diamond-cubic Ge (Fd-3m), Re on Ge's site, charge -1, no free-carrier scattering, 1e20 defects/cm³ | PBEsol (partly with r2SCAN force constants) + T-matrix and Boltzmann transport (remark: the same calculation in r2SCAN missed its lab check on dopants that give free carriers; the host's gap nearly or wholly closes in this functional) | mode-averaged phonon-defect scattering rate at 0.5 THz with only the interatomic force constants (IFCs) perturbed: 0.024 ns⁻¹ | mode-averaged phonon-defect scattering rate at 1 THz with only the interatomic force constants (IFCs) perturbed: 0.54 ns⁻¹ | mode-averaged phonon-defect scattering rate at 1.5 THz with only the interatomic force constants (IFCs) perturbed: 12 ns⁻¹ | mode-averaged phonon-defect scattering rate at 2 THz with only the interatomic force constants (IFCs) perturbed: 72 ns⁻¹ | mode-averaged phonon-defect scattering rate at 3 THz with only the interatomic force constants (IFCs) perturbed: 50 ns⁻¹ | mode-averaged phonon-defect scattering rate at 4 THz with only the interatomic force constants (IFCs) perturbed: 4.9 ns⁻¹
N$_2$O on 4H-SiC(0001) terminated by one OH group per surface Si atom, coverage 1.02 × 10¹⁴ cm⁻², molecular state | r2SCAN+rVV10 (remark: not checked against measurements; an idealized termination) | E$_{ad}$ (negative values indicate attraction to the surface): -0.23 eV
GaInO$_4$Zn (P2/m), zinc antisite on the gallium site, Ga and Zn ordered in rows, charge +1, spin 1, about Cs symmetry, nucleus: Zn with 5 O at 1.93 to 2.18 Å, part of the defect, 2.07 Å from the atom with the most spin | r2SCAN on HSE06 geometries (remark: a mean over unlike nuclei or directions; the sign means little, as η is near 1) | ⁶⁷Zn electric quadrupole coupling e²qQ/h: -10.8 MHz
Si(SH) + F⁻ channel of DEA to gaseous SiF(SH) | r2SCAN-D4//ωB97X-D3(BJ) (remark: not checked against measurements) | thermochemical threshold at 0 K: 2.72 eV
monoclinic HfO$_2$, nitrogen interstitial adjacent to the hydrogen interstitial, q = +2 | r²SCAN (remark: such values missed their lab check) | initial-state ΔE$_B$(O 1s) w.r.t. perfect crystal (one atom at r = 2.9 Å from defect center, higher-valued of 2 site types at this r): 0.70 eV | O 1s XPS binding energy shift from the pristine host (initial-state approximation, one atom 3.3 Å away from the defect center): 0.35 eV | O 1s XPS binding energy shift from the pristine host (initial-state approximation, one atom 3.4 Å away from the defect center): 0.48 eV | O 1s XPS binding energy shift from the pristine host (initial-state approximation, one atom 3.9 Å away from the defect center): 0.70 eV | O 1s XPS binding energy shift from the pristine host (initial-state approximation, one atom 4.2 Å away from the defect center): 0.69 eV
amorphous Al$_2$O$_3$ with 7.2 OH/nm², reaction Si(nPr)Cl3 → Si(nPr)Cl2* + Cl* (Si(nPr)Cl3 = trichloro(propyl)silane), supercell area of 1.11 nm² | r2SCAN+rVV10 (remark: this method missed its lab check on barriers; one patch of a glass that a learned potential made; the slab has a lower form) | apparent barrier (transition state vs. separated reactants): -0.04 eV
the aqueous cleavage of the Si-Ge bond of Si(GeH3)(OH)2-GeH3 (a cluster model of SiGe) by H3PO4, 3 further explicit waters, etchant at 1 mol/L, associative path | ωB97M-V/SMD//B3LYP-D4 (remark: this method missed its lab check) | reactant complex (RC) electronic energy relative to infinitely separated reactants: -49.3 kJ mol⁻¹ | E$_{el}$(TS1, Si-O formation) − E$_{el}$(separated reactants): -7.0 kJ mol⁻¹ | electronic energy of formation of the first intermediate (adduct) from the isolated reactants: -12.8 kJ mol⁻¹ | electronic energy ΔE of the second TS (rupture of the Si–Ge bond) measured from the separated reactants: 9.1 kJ mol⁻¹ | electronic energy change from the isolated reactants to the second intermediate (bond cleaved, center bearing a new group): -2.4 kJ mol⁻¹ | electronic energy of TS3 (H transfer) relative to the separated reactants: 0.5 kJ mol⁻¹
the gas-phase ion-pair formation e⁻ + SnH3 → SnH2⁺ (as loosely held pieces) + H⁻ + e⁻ | PBE0-D3(BJ)//ωB97X-D3(BJ) (remark: not checked against measurements) | thermochemical threshold at 0 K: 9.20 eV
gaseous GaClI2, name: chlorodiiodogallium | ωB97X-D3(BJ) | harmonic wave number ν̃ of vibration 1 of 6 in order of increasing energy: 66 1/cm | harmonic wave number ν̃ of vibration 2 of 6 in order of increasing energy: 99 1/cm | harmonic wave number ν̃ of vibration 3 of 6 in order of increasing energy: 112 1/cm | harmonic wave number ν̃ of vibration 4 of 6 in order of increasing energy: 213 1/cm | harmonic wave number ν̃ of vibration 5 of 6 in order of increasing energy: 321 1/cm | harmonic wave number ν̃ of vibration 6 of 6 in order of increasing energy: 448 1/cm
neutral Ga–As bond hydrolysis in GaCl$_2$(H$_2$O)–AsH$_2$ (GaAs cluster model) in water, hydrolysis pathway, in pure water, 3 extra water molecules treated explicitly | ωB97M-V/C-PCM//B3LYP-D4 (remark: this method missed its lab check; includes the metal's uptake of water; the metal may hold too few waters) | Gibbs free energy of the reactant complex relative to the separated reactants at 25 °C: -7.3 kJ mol⁻¹ | Gibbs free energy of the first transition state (H transfer) relative to the separated reactants at 25 °C: 70.8 kJ mol⁻¹ | free energy of the intermediate with respect to the isolated reactants at 25 °C (bond unbroken, no new group on the metal center except water): 52.0 kJ mol⁻¹ | ΔG$_{TS2}$ relative to the free reactants (Ga-As breaking, T = 25 °C): 53.8 kJ mol⁻¹ | relative free energy of the product complex (PC) at 25 °C, with the sum of the isolated reactants set to zero: 6.1 kJ mol⁻¹
gas-phase DEA reaction SiFI + e⁻ → SiI⁻ + F | CCSD(T)//ωB97X-D3(BJ) (remark: not checked against measurements) | thermochemical threshold at 0 K: 4.60 eV
Ta(NMe2)5 adsorbed on bare Ru(0001), coverage 0.99 × 10¹⁴ cm⁻², molecular state | rev-vdW-DF2 (remark: at best metastable, as a reacted form is lower in r2SCAN+rVV10) | shortest interfacial Ta-Ru bond, adsorbate Ta to substrate Ru: 2.77 angstrom
oxygen vacancy (V_O) close to the interface between amorphous Al$_2$O$_3$ and amorphous SiO$_2$, 2.1 Å from interface 1 in a-Al$_2$O$_3$, coordinated by 3 Al | HISS (remark: one site in one model; a metastable level in HSE06; the same calculation in HSE06 missed its lab check) | thermodynamic transition level ε(+1/0) relative to the valence band maximum of amorphous Al$_2$O$_3$: 4.20 eV
C in place of one N atom 2.1 Å below the TiN(100) surface | r2SCAN+rVV10 on rescaled rev-vdW-DF2 geometries (remark: the same calculation in rev-vdW-DF2 missed its lab check on pure metals) | substitution energy (C taken from gaseous CH4 minus 2 H2, N returned to gaseous NH3 minus 3/2 H2): 1.80 eV | segregation energy E$_{seg}$ with respect to the same type of site at a depth of 4.3 Å (negative if this site is favoured): -0.13 eV
methylated a-SiO$_2$ slab modeling SiOCH, bearing 2.8 Si-CH$_3$ groups and 1.4 OH groups per nm², reaction [C4H12NSi]* + Ru(acac)2(CO)2 → [C4H12NSi]Ru(acac)2(CO)* + CO (Ru(acac)2(CO)2 = bis(acetylacetonato)dicarbonylruthenium) at a full inhibitor layer of bis(dimethylamino)dimethylsilane (bound by SiMe2(NMe2)2 + H* → SiC4H12N* + C2H7N; 0.7 per nm²), supercell area of 1.45 nm² | rev-vdW-DF2//r2SCAN+rVV10 (remark: not checked against measurements; one patch of a glass that a learned potential made; the slab may have a lower form) | apparent barrier (transition state vs. separated reactants): 1.53 eV | E$_a$ from the adsorbed state: 2.25 eV | reaction energy to the adsorbed products, relative to the separated reactants: 0.41 eV | E(separated products) − E(separated reactants): 0.54 eV
Mo(NtBu)2(NMe2)2 adsorbed on Si0.5Ge0.5(100)-(2×1), with one H on each dimer atom, coverage 0.41 × 10¹⁴ cm⁻², molecular state | r2SCAN+rVV10 (remark: one random arrangement of the alloy) | adsorbate charge state from Bader charge analysis (net charge, electron gain negative): -0.02 e | ΔE$_{vac}$ on adsorption: -0.10 eV